Simulation summary

orthorhombic CoFeSi [Pnma, No. 62], at 10 GPa by PBEsol => mean density of states in a window of roughly ±0.4 eV centred on EF 1.128 states/eV per atom, degree of spin polarisation around EF -13.49 %, maximum atom-resolved spin moment 0.454 μB
orthorhombic PZO [Amm2, No. 38], +3% shear deformation between [100] and [010] by mBJ => direction-averaged hole mass mh (harmonic mean) 0.711 mₑ